DFT results

| Crystal | Symmetry | System | Method | Result |
|---|---|---|---|---|
| Cd3F2Br4 | I4/mmm | +2.4% biaxial strain in the (001) plane, other dimensions held | DFT-PBEsol | strain-induced change in total energy 6.695 meV atom⁻¹; average in-plane stress (tensile positive) 1.418 GPa |
| ScAuGe | P63mc | +2% biaxial strain in the (11-20) plane | DFT-r2SCAN | strain-induced change in total energy 6.704 meV atom⁻¹; average in-plane stress (tensile positive) 2.851 GPa |
| Ni3AuCu2Sn2 | Pm, no. 6 | +2.4% biaxial strain in the (001) plane, other dimensions held | PET-OMat-S (machine-learned potential) | strain-induced change in total energy 14.32 meV atom⁻¹; average in-plane stress (tensile positive) 6.188 GPa |
| CdHgSTe | P3m1 | +1.6% biaxial strain in the (0001) plane | Stillinger-Weber (force field) | strain-induced change in total energy 4.263 meV atom⁻¹; average in-plane stress (tensile positive) 1.469 GPa |
| B11 TiAg | - | -0.75% uniaxial strain along [100] | EAM (force field) | strain-induced change in total energy 0.297 meV atom⁻¹; uniaxial stress (tension positive) -0.669 GPa |
| Mg2Cd4ZnS7 | R-3m, no. 166 | -2% biaxial strain in the (0001) plane | PET-OMAD-S (machine-learned potential) | strain-induced change in total energy 6.611 meV atom⁻¹; average in-plane stress (tensile positive) -2.912 GPa |
| NbWS2Se2 | - | freestanding sheet, -1.5% biaxial strain in its plane | SevenNet-0 (machine-learned potential) | strain-induced change in total energy 5.328 meV atom⁻¹; average in-plane stress σ2D (+ tensile, − compressive) -1.824 N/m |
| MgSnCSe | R3m, no. 160 | -2.4% uniaxial strain along [11-20], other dimensions held | rSCAN | strain-induced change in total energy 4.163 meV atom⁻¹; uniaxial stress (tension positive) -2.622 GPa |
| aluminum tantalate | Pbcn, no. 60 | +2% uniaxial strain along [010], other dimensions held | PET-OMat-S (machine-learned potential) | strain-induced change in total energy 4.905 meV atom⁻¹; uniaxial stress (tension positive) 7.491 GPa |
| Pt | Fm-3m | +0.8% biaxial strain in the (001) plane | PET-OMAD-S (machine-learned potential) | strain-induced change in total energy 0.733 meV atom⁻¹; average in-plane stress (tensile positive) 0.914 GPa |
| InAlPAs | Pmm2, no. 25 | -1.5% biaxial strain in the (001) plane | SevenNet-l3i5 (machine-learned potential) | strain-induced change in total energy 3.368 meV atom⁻¹; average in-plane stress (tensile positive) -1.451 GPa |
| BiSbTe3 | R3m | -1.5% uniaxial strain along [11-20] | PBE+D3(BJ) | strain-induced change in total energy 1.289 meV atom⁻¹; uniaxial stress (tension positive) -0.776 GPa |
| CdZnSeTe | Pmm2, no. 25 | -2.4% biaxial strain in the (100) plane | DFT-r2SCAN | strain-induced change in total energy 9.807 meV atom⁻¹; average in-plane stress (tensile positive) -2.212 GPa |
| V3Mn3Sn2 | Amm2, no. 38 | -1.6% biaxial strain in the (001) plane | SevenNet-l3i5 (machine-learned potential) | strain-induced change in total energy 4.825 meV atom⁻¹; average in-plane stress (tensile positive) -3.348 GPa |
| SrPSe3 | P21/c, no. 14 | +0.75% biaxial strain in the (001) plane | PET-MAD-S 1.6 (machine-learned potential) | strain-induced change in total energy 0.417 meV atom⁻¹; average in-plane stress (tensile positive) 0.309 GPa |
| rock salt hafnium carbide | - | -1% uniaxial strain along [001] | MACE-MPA-0 (machine-learned potential) | strain-induced change in total energy 2.075 meV atom⁻¹; uniaxial stress (tension positive) -5.371 GPa |
| Sc2Se2Te | R3m, no. 160 | -1.5% biaxial strain in the (0001) plane | MACE-MPA-0+D3(BJ) (machine-learned potential) | strain-induced change in total energy 3.653 meV atom⁻¹; average in-plane stress (tensile positive) -1.663 GPa |
| zinc metasilicate | Imm2, no. 44 | +2% biaxial strain in the (010) plane | PET-OMat-S (machine-learned potential) | strain-induced change in total energy 10.65 meV atom⁻¹; average in-plane stress (tensile positive) 9.035 GPa |
| NbWMo5 | Fmm2, no. 42 | +0.8% uniaxial strain along [001] | PET-OMAD-S (machine-learned potential) | strain-induced change in total energy 0.725 meV atom⁻¹; uniaxial stress (tension positive) 1.794 GPa |
| Ti3W3Ir2 | Pmm2, no. 25 | -1.2% biaxial strain in the (001) plane | MACE-MPA-0 (machine-learned potential) | strain-induced change in total energy 6.804 meV atom⁻¹; average in-plane stress (tensile positive) -6.129 GPa |
| LiScCoH5 | P4/nmm | -3% biaxial strain in the (001) plane | DFT-PBE | strain-induced change in total energy 7.597 meV atom⁻¹; average in-plane stress (tensile positive) -4.778 GPa |
| GaAl2 | P-3m1, no. 164 | +3% uniaxial strain along [0001], other dimensions held | PET-OMAD-S (machine-learned potential) | strain-induced change in total energy 4.519 meV atom⁻¹; uniaxial stress (tension positive) 2.771 GPa |
| KScSn2O6 | Pmm2 | +1.5% biaxial strain in the (010) plane | PET-OMat-S (machine-learned potential) | strain-induced change in total energy 3.699 meV atom⁻¹; average in-plane stress (tensile positive) 2.730 GPa |
| cubic strontium titanate | Pm-3m, no. 221 | -2% uniaxial strain along [001] | optB88-vdW | strain-induced change in total energy 4.596 meV atom⁻¹; uniaxial stress (tension positive) -6.238 GPa |
| BaMnGe | P4/nmm, no. 129 | -1.6% biaxial strain in the (001) plane | CHGNet 0.3.0 (machine-learned potential) | strain-induced change in total energy 1.916 meV atom⁻¹; average in-plane stress (tensile positive) -0.593 GPa |
| Ga6P2As3Sb | Cm | +4.5% shear strain between [100] and [010] | DFT-r2SCAN | strain-induced change in total energy 5.850 meV atom⁻¹; shear stress τ 1.811 GPa |
| Mo4Ag | Fmmm, no. 69 | +1.5% uniaxial strain along [010] | EAM (force field) | strain-induced change in total energy 2.897 meV atom⁻¹; uniaxial stress (tension positive) 3.836 GPa |
| MgZnSe2 | P3m1, no. 156 | -1.6% biaxial strain in the (0001) plane | DFT-PBE | strain-induced change in total energy 4.116 meV atom⁻¹; average in-plane stress (tensile positive) -1.580 GPa |
| Ta2W2Mo3 | C2/m, no. 12 | -1.6% biaxial strain in the (001) plane | EAM (force field) | strain-induced change in total energy 11.61 meV atom⁻¹; average in-plane stress (tensile positive) -7.184 GPa |
| In2PSb | P-4m2, no. 115 | +3.6% shear strain between [100] and [001] | PBE+D3(BJ) | strain-induced change in total energy 3.633 meV atom⁻¹; shear stress τ 1.091 GPa |
| Al4P3Sb | R3m, no. 160 | +2% uniaxial strain along [0001], other dimensions held | DFT-PBE | strain-induced change in total energy 3.998 meV atom⁻¹; uniaxial stress (tension positive) 2.810 GPa |
| 2H delafossite copper gallium oxide | - | -0.5% biaxial strain in the (0001) plane | PET-OMAD-S (machine-learned potential) | strain-induced change in total energy 0.471 meV atom⁻¹; average in-plane stress (tensile positive) -1.413 GPa |